Calculations on tetragonal La2Cu2Ga (P4/mbm, no. 127) with SevenNet-l3i5 (machine-learned potential) (remark: without LO-TO splitting) yield a top zone-centre optical mode of 176 1/cm.
Calculations on the (1 1 0) surface of triclinic K2MnHgCl6 (P-1, no. 2) (10.8-Å-thick slab) with GAM (remark: not the ground state) yield an ionisation energy of 6.4 eV.
Calculations on the (0 1 0) surface of monoclinic CdSbO2Cl (P2_1/m, no. 11) (12.0-Å-thick slab) with DFT-LDA (remark: doubtful: it includes the strain energy of another functional's geometry) yield a surface formation energy of 0.7 J m-2.
Calculations on a neutral ruthenium-on-lanthanum antisite in cubic La2RuPd (Fm-3m, no. 225) (relative to the pure elements, supercell of 32 atoms) with r2SCAN meta-GGA (remark: doubtful) yield a formation energy of 2.4 eV.
With DFT (PBEsol), we obtain for monoclinic Sn5Ge5Si2 (Cm, no. 8) (remark: doubtful: it relaxed to a cell whose proportions differ from the given one's by over 8%) a density of states within about 0.4 eV of the Fermi energy of 0.107 states/eV per atom.
With r2SCAN meta-GGA, we obtain for the (10-10) surface of HfPo (P63/mmc) (12.8 Å film) a mean nearest-neighbour distance of 3.014 Å, a geometric slab thickness excluding atomic radii of 13.36 Å and a closest atom–atom distance of 3.007 Å.
With r2SCAN meta-GGA, we obtain for hexagonal Ta3CN2 (P-6m2, no. 187) a density of states within about 0.4 eV of the Fermi energy of 0.363 states/eV per atom.
Calculations on a tin atom occupying an indium lattice site (next to 4 As) in rhombohedral ordered In0.5Al0.5P0.5As0.5 (R3m, no. 160) (25% Sn-doped) with r2SCAN meta-GGA yield a lattice parameter along the a axis of 4.081 Å, a unit-cell edge length c of 41.04 Å, a ⟨d⟩ from the doped site to its 4 NNs of 2.722 Å and a relative change in volume per atom of 1.681 %.
Calculations on PdTe2 (P-3m1) with DFT-LDA yield a density of states within about 0.4 eV of the Fermi energy of 0.497 states/eV per atom.
Calculations on orthorhombic La7Bi3N2 (Cmmm, no. 65) with DFT (PBEsol) yield a ΔEf of -1.0 eV per atom.
With r2SCAN meta-GGA, we obtain for a (100) surface slab of IrCu (~11 Å thick ({111} of the parent cubic lattice), outermost Cu replaced by Pt) a density of states within about 0.2 eV of the Fermi energy of 1.095 states/eV per atom.
Calculations on monoclinic Ti2V3Mo2 (C2/m, no. 12) with r2SCAN meta-GGA yield a density of states within about 0.4 eV of the Fermi energy of 1.320 states/eV per atom.
Calculations on Cu substituting for Mg (14-fold site) in Mg5PdAl (P4/mmm) (1 in 20) with DFT (PBEsol) yield a substitutional energy of 0.5 eV.
With HSEsol, we obtain for the (1 0 0) surface of tetragonal SrAuCuGe2 (I-4m2, no. 119) (8.7-Å-thick slab) (remark: doubtful: it includes the strain energy of another functional's geometry) a surface formation energy of 1.0 J m-2.
Calculations on a lead atom occupying a germanium lattice site in orthorhombic Na2Ga2GeS6 (Fdd2, no. 43) (1 out of 4) with MACE-MPA-0+D3(BJ) (machine-learned potential) yield a substitutional energy of 1.6 eV.
With HSE06 hybrid DFT, we obtain for the (1 0 0) surface of tetragonal Sc2CoAl4Ge2 (I4/mmm, no. 139) (8.0-Å-thick slab) a calculated electronic band gap of 0.0 eV.
With DFT (PBEsol), we obtain for the (11-20) surface of hexagonal TiBiSe2 (P-6m2, no. 187) (7.0-Å-thick slab) a work function Φ of 4.2 eV.
Calculations on triclinic GeSbF5 (P1, no. 1) with HSE06+D3(BJ) yield a calculated largest energy gap near the Fermi level of 5.573 eV and a calculated occupied-unoccupied gap of 5.573 eV.
With r2SCAN meta-GGA, we obtain for a silicon atom occupying a tellurium lattice site (site 2 of 4) in trigonal GeBi4Te7 (P-3m1, no. 164) (1 out of 21) (remark: doubtful: it includes the strain energy of another functional's geometry) a substitutional energy of 2.7 eV.
With r2SCAN meta-GGA, we obtain for monoclinic La5Y3Bi4As2Te2 (Cm, no. 8) a mass per unit volume of 7.042 g/cm³, a mean nearest-neighbour distance of 3.119 Å, a lattice parameter along the a axis of 15.62 Å, a b lattice parameter of 9.001 Å, a unit-cell edge length c of 9.032 Å and a ∠(a, c) of the conventional cell of 125.1 °.
Calculations on a sheet of InSbSe (Pm) (1 layer) with HSE06+D3 yield a cleaving energy of 0.2 J m-2.
Calculations on an antimony atom occupying a tellurium lattice site (site 1 of 2) in monoclinic ordered LiInS0.5Te1.5 (C2, no. 5) (1 out of 12) with HISS (remark: doubtful) yield a calculated largest energy gap near the Fermi level of 1.316 eV.
Calculations on monoclinic ordered Ba2HgAs0.5P1.5 (Cm, no. 8) with MACE-MPA-0 (machine-learned potential) yield a ΔEf of -0.8 eV per atom.
Calculations on a neutral Ir vacancy in IrCo2Ni (I-4m2) (32-atom cell, from the pure elements) with r2SCAN meta-GGA yield a formation energy of 2.0 eV.
Calculations on monoclinic BaCoTe2O8 (C2/m, no. 12) with r2SCAN+rVV10 (remark: doubtful: it includes the strain energy of another functional's geometry) yield a ΔEf of -1.4 eV per atom.
With DFT (PBEsol), we obtain for tetragonal ordered Mg0.5Hg0.5Te (I-42d, no. 122) a volume of 34 Å³ per atom.
With HSE06 hybrid DFT, we obtain for the neutral cesium vacancy in tetragonal Cs2NbBr2I4 (I4/mmm, no. 139) (relative to the pure elements, supercell of 36 atoms) (remark: doubtful: it includes the strain energy of another functional's geometry) a formation energy of 3.0 eV.
Calculations on a nanosheet of monoclinic ordered WS0.5Te1.5 (Pm, no. 6) (N = 2 layers) with r2SCAN+D3(BJ) (remark: doubtful) yield a work function Φ of 4.4 eV.
Calculations on a neutral tungsten-on-niobium antisite (site 3 of 3) in a sheet of Nb3WSe8 (36-atom supercell) with rev-vdW-DF2 yield a work function Φ of 5.6 eV.
Calculations on the (10-10) surface of rhombohedral CdSn3Se4 (R-3m, no. 166) (4.8-Å-thick slab) with HSE06 hybrid DFT yield a calculated lowest direct bandgap of 0.802 eV.
Calculations on a neutral indium-on-platinum antisite in tetragonal Rh2PtIn (I4/mmm, no. 139) (32-atom supercell) with HSE06 hybrid DFT yield a density of states within about 0.4 eV of the Fermi energy of 0.651 states/eV per atom.
Calculations on the (1 0 0) surface of tetragonal GdFe2B2 (I4/mmm, no. 139) (7.2-Å-thick slab) with HSE06 hybrid DFT yield a density of states within about 0.2 eV of the Fermi energy of 0.149 states/eV per atom, an electron spin polarization in an energy window around EF of 96.96 % and a largest local spin magnetic moment μ_spin of 6.968 μ_B.